ZrMoGe4 [Cmmm] by DFT-PBEsol -> phonon-limited resistivity at 300 K 21 μΩ cm